* cubic Ra2YbRuO6 (space group Fm-3m): r2SCAN density of states effective mass for electrons 12 m0, effective conduction band density of states (300 K) 1.1e+21 cm^-3, spacing of the two lowest conduction bands in the spin channel of the CBM 0.47 eV, mh 4.5 m0, density of states effective mass of holes 5.5 m0, NV (300 K) 3.3e+20 cm^-3